Calculated properties

tetragonal SiH₈ (space group I4̄m2, no. 119), under an applied pressure of 2 GPa; LDA (remark: without LO-TO splitting); top zone-centre optical mode 4049 cm-1
tetragonal LaYAl₂O₆ (space group P4/mmm, no. 123); MACE-MPA-0 (machine-learned potential) (remark: without LO-TO splitting); top zone-centre optical mode 739 cm-1